First-principles data

compound, case, method, remark, result
adsorbed atomic H on Al-terminated RuAl(100) precovered with 3.7 × 10¹⁴ I atoms/cm², supercell area of 1.07 nm², r2SCAN+rVV10//rev-vdW-DF2, the same calculation in rev-vdW-DF2 missed its lab check on clean surfaces, reaction energy of formation from gaseous H2 -0.31 eV; adsorption energy penalty vs. the clean surface (positive = weaker binding) -0.21 eV
Ir(100) with adsorbed SiHSiH, -, r2SCAN+rVV10//rev-vdW-DF2, "the same calculation in rev-vdW-DF2 missed its lab check; some starts fell apart, so it may be short-lived", "formation energy (reference species: SiH4(g), H2(g)) -3.82 eV"
atomic N adsorbed on Rh(211) precovered with 9.4 NH per nm², 1.07 nm² cell, RPBE//rev-vdW-DF2, "the same calculation in rev-vdW-DF2 missed its lab check on clean surfaces; the layer rearranges into a higher form than its reference, and a lower one may exist", "formation energy (reference species: NH3(g), H2(g)) 2.18 eV; adsorption energy penalty vs. the clean surface (positive = weaker binding) 1.60 eV"
substitutional F at the O site in amorphous InGaZnO4, "original site bonds O–Ga 1.86 Å, O–Zn 1.97 Å, O–In 2.21 Å, EF = E_CBM, chemical potentials from ½F2 and ½O2", HSE06 hybrid DFT, a learned potential made the glass; not checked against measurements; one site in one model; includes a lasting rearrangement of the glass, formation energy in charge state +1 -0.73 eV
near-interface Sn_Ga in an a-HfO2/a-InGa3Zn2O8 stack, "6.3 Å into the amorphous InGa3Zn2O8 from interface 1, at a site bonded to 5 O, Fermi level at the VBM of amorphous InGa3Zn2O8, against grey Sn and α-Ga", HSE06 hybrid DFT, one site in one model; a hybrid's energy for a metal is a doubtful reference; not checked against measurements, defect formation energy in charge state +1 -1.36 eV
near-interface N_O in an a-Al2O3/a-InGa3Zn2O8 stack, "0.7 Å into the amorphous Al2O3 from interface 1, at a site bonded to 3 Al, Fermi level at the VBM of amorphous InGa3Zn2O8, against N2 molecules and O2 molecules", HSE06 hybrid DFT, one site in one model; not checked against measurements, defect formation energy in charge state 0 5.22 eV; defect formation energy in charge state -1 7.35 eV
atomic O adsorbed on Al/Cu-terminated θ-CuAl2(101), -, rev-vdW-DF2, this method missed its lab check, "formation energy (reference species: H2O(g), H2(g)) -1.66 eV"
interstitial Ga near the interface of amorphous HfO2 on amorphous In3GaZn2O8, "3.5 Å into the amorphous HfO2 from interface 1, bonded to 5 O at charge +3, bonded to 1 Hf + 3 O at charge +1, Fermi level at the VBM of amorphous In3GaZn2O8, against α-Ga", HSE06 hybrid DFT, one site in one model; not converged with the cell's size; a hybrid's energy for a metal is a doubtful reference; not checked against measurements, defect formation energy in charge state +3 -7.19 eV; defect formation energy in charge state +2 -3.79 eV; defect formation energy in charge state +1 -1.52 eV
near-interface In_Hf in an a-HfO2/a-In2O3 stack, "5.4 Å from interface 1 into the amorphous HfO2 layer, 7 O neighbours, Fermi level at the valence-band maximum of amorphous In2O3, elemental references tetragonal In and hcp Hf", r2SCAN meta-GGA, one site in one model; includes a wider rearrangement of the stack; not checked against measurements, defect formation energy in charge state +1 7.38 eV
SiH2I on Si-terminated CoSi2(111) with 3.6 preadsorbed CO per nm², supercell area of 1.12 nm², r2SCAN+rVV10//rev-vdW-DF2, the same calculation in rev-vdW-DF2 missed its lab check on clean surfaces, "formation energy (gas-phase references: SiH4, HI, H2) -1.64 eV; adsorption energy penalty vs. the clean surface (positive = weaker binding) 0.31 eV"
interstitial hydrogen near the interface between HfO2 and Si(001), "0.1 Å into the amorphous HfO2 from interface 2, the lower (001) face of Si against HfO2, bonded to 2 Si at charge +1, bonded to 1 Si at charge -1, Fermi level at the VBM of Si, against H2 molecules", HISS, one site in one model; its rebonding leaves an atom further out short of a bond; not checked against measurements, defect formation energy in charge state 0 0.92 eV
SiF2CH3 on the Si/Ti-terminated C54 TiSi2(131) surface (a < b < c setting), -, rev-vdW-DF2, this method missed its lab check, "formation energy (gas-phase reference states: CH4, SiH4, HF, H2) -3.69 eV"
Al(CH3CH(CH2)CH3)(hfac) adsorbed on Al/Cu-terminated η2-CuAl(001) (axes b < c < a), hfac: hexafluoroacetylacetonate, RPBE//rev-vdW-DF2, the same calculation in rev-vdW-DF2 missed its lab check, "E_form (ref. Al(s), CH4(g), H2O(g), HF(g), H2(g)) 11.92 eV"
substitutional W on the Hf site near the interface of amorphous HfO2 on monolayer WS2, "2.2 Å into the amorphous HfO2 from interface 1, at a site bonded to 7 O, Fermi level at the VBM of monolayer WS2, against bcc W and hcp Hf", HISS, one site in one model; the defect moves or rebonds away from this site; a hybrid's energy for a metal is a doubtful reference; not checked against measurements, defect formation energy in charge state 0 6.50 eV; defect formation energy in charge state -1 8.40 eV; defect formation energy in charge state -2 11.48 eV
interstitial hydrogen near the interface between amorphous Al2O3 and monolayer MoS2, "0.4 Å into the monolayer MoS2 from interface 2, bonded to 1 O at charge +1, bonded to 1 Al at charge -1, Fermi level at the VBM of monolayer MoS2, against H2 molecules", r2SCAN+rVV10, one site in one model; not converged with the cell's size; its depth differs with its charge; not checked against measurements, defect formation energy in charge state -1 1.55 eV
interstitial O near the interface of SiO2 on 4H-SiC(11-20), "0.8 Å into the amorphous SiO2 from interface 1, bonded to 2 Si at charge +1, bonded to 2 Si at charge -2, Fermi level at the VBM of 4H-SiC, against O2 molecules", HSE06 hybrid DFT, one site in one model; its rebonding leaves an atom further out short of a bond; the defect moves or rebonds away from this site; not converged with the cell's size; its depth differs with its charge; not checked against measurements, defect formation energy in charge state -2 2.99 eV
adsorbed OH on Si-terminated Mo3Si(110) carrying 17.7 pre-adsorbed O per nm², supercell area of 1.35 nm², r2SCAN+rVV10//rev-vdW-DF2, the same calculation in rev-vdW-DF2 missed its lab check on clean surfaces; the surface itself rearranges; the layer rearranges into a lower form than its reference; the layer has a lower arrangement that the search missed; may include a further rebuilding of the surface, "formation energy (reference species: H2O(g), H2(g)) -3.08 eV; adsorption energy penalty vs. the clean surface (positive = weaker binding) -2.25 eV"
interstitial Si near the interface of SiO2 on Si(001) (model 3), "2.3 Å into the amorphous SiO2 from interface 1, bonded to 2 O + 2 Si at charge +2, bonded to 3 Si at charge -2, Fermi level at the VBM of Si, against Si", HISS, one site in one model; includes a wider rearrangement of the stack; the defect moves or rebonds away from this site; not converged with the cell's size; not checked against measurements, defect formation energy in charge state 0 0.10 eV
Ga_Si near the Si3N4/GaN heterointerface on the polar faces, "1.7 Å into the amorphous Si3N4 from interface 1, the Ga face, (0001), of GaN against Si3N4, at a site bonded to 4 N, Fermi level at the VBM of GaN, against α-Ga and Si", HISS, one site in one model; a hybrid's energy for a metal is a doubtful reference; not checked against measurements, defect formation energy in charge state +1 3.15 eV; defect formation energy in charge state 0 3.78 eV; defect formation energy in charge state -1 5.08 eV
V_N near the interface of coherently strained Al0.5Ga0.5N on GaN(0001), "4.2 Å into the GaN from interface 1, the Ga face, (0001), of GaN against Al0.5Ga0.5N, at a site bonded to 4 Ga, Fermi level at the VBM of GaN, against N2 molecules", r2SCAN meta-GGA, one site in one model; not checked against measurements, defect formation energy in charge state +3 2.01 eV; defect formation energy in charge state +2 1.94 eV; defect formation energy in charge state +1 1.83 eV; defect formation energy in charge state 0 4.26 eV; defect formation energy in charge state -1 6.85 eV
interstitial H near the interface of amorphous La2O3 on amorphous SiO2, "2.8 Å into the amorphous La2O3 from interface 1, bonded to 1 La + 1 O at charge +1, bonded to 4 La at charge -1, Fermi level at the VBM of amorphous La2O3, against H2 molecules", HISS, one site in one model; not converged with the cell's size; its depth differs with its charge; not checked against measurements, defect formation energy in charge state -1 3.78 eV
H_i near the a-Y2O3/a-SiO2 interface, "5.6 Å into the amorphous Y2O3 from interface 2, bonded to 1 O + 1 Y at charge +1, bonded to 4 Y at charge -2, Fermi level at the VBM of amorphous Y2O3, against H2 molecules", r2SCAN meta-GGA, one site in one model; its depth differs with its charge; not checked against measurements, defect formation energy in charge state -1 2.11 eV; defect formation energy in charge state -2 6.74 eV
near-interface oxygen interstitial in a-Al2O3/bixbyite-In2O3(001), "0.0 Å into the amorphous Al2O3 from interface 2, bonded to 2 Al + 1 O at charge +2, bonded to 4 In at charge -2, Fermi level at the VBM of bixbyite In2O3, against O2 molecules", HSE06 hybrid DFT, one site in one model; its depth differs with its charge; not checked against measurements, defect formation energy in charge state -1 4.45 eV
S vacancy near the interface of a-SiO2 on ML MoS2, "1.5 Å into the monolayer MoS2 from interface 1, at a site bonded to 3 Mo, Fermi level at the VBM of monolayer MoS2, against orthorhombic S8", HISS, one site in one model; a broken-symmetry spin state; not checked against measurements, defect formation energy in charge state -1 4.34 eV